Computed values

the reaction H2* + I* → HI* + H* on Mo(111) was studied in r²SCAN+rVV10//rev-vdW-DF2 (remark: not checked against measurements), where its reaction energy (each species adsorbed separately) equals 1.62 eV. Within optB88-vdW//rev-vdW-DF2, the step HI* + Cl* → HCl* + I* on Ru(0001) with a preadsorbed Cl coverage of 7.9 nm⁻² (slab cell with a surface area of 1.02 nm²) (remark: not checked against measurements; an adsorbed state may be short-lived) is found to have a reaction energy (each species adsorbed separately) of -0.43 eV.